First-principles data

When an O vacancy with added NH near the a-Al$_2$O$_3$/a-InGaZnO$_4$ interface (within non-crystalline Al$_2$O$_3$, 0.4 Å from interface no. 2) is calculated with DFT-HSE06 (remark: one site in one model; includes a wider rearrangement of the stack; an unsure charge correction; a lower structure may be missing; the passivant doesn't stay bonded at the defect; not checked against measurements), the energy of the passivating reaction with atom exchange against N$_2$ and H$_2$ molecules (negative when exothermic), Fermi level mid-gap in amorphous InGaZnO$_4$ is 0.51 eV and the energy of the passivation reaction with NH$_3$ that releases H$_2$ (negative = exothermic), E$_F$ at midgap of amorphous InGaZnO$_4$ is 1.62 eV.
When an O vacancy with added NH near the a-HfO$_2$/a-In$_2$O$_3$ interface (within non-crystalline HfO$_2$, 2.0 Å from interface no. 1) is calculated with HISS (remark: one site in one model; a lower structure may be missing; the passivant doesn't stay bonded at the defect; includes a wider rearrangement of the stack; not checked against measurements), the energy of the passivating reaction with atom exchange against N$_2$ and H$_2$ molecules (negative when exothermic), Fermi level mid-gap in amorphous In$_2$O$_3$ is -0.92 eV and the energy of the passivation reaction with NH$_3$ that releases H$_2$ (negative = exothermic), E$_F$ at midgap of amorphous In$_2$O$_3$ is 0.31 eV.
We ran HISS on the NH-decorated oxygen vacancy close to the a-SiO$_2$/a-InGaZnO$_4$ interface in model 2 (within non-crystalline SiO$_2$, 1.7 Å from interface no. 1) (remark: one site in one model; includes a wider rearrangement of the stack; the passivant doesn't stay bonded at the defect; not checked against measurements) and found that its energy of the passivating reaction with atom exchange against N$_2$ and H$_2$ molecules (negative when exothermic), Fermi level mid-gap in amorphous InGaZnO$_4$ is -1.60 eV and its energy of the passivation reaction with NH$_3$ that releases H$_2$ (negative = exothermic), E$_F$ at midgap of amorphous InGaZnO$_4$ is -0.37 eV.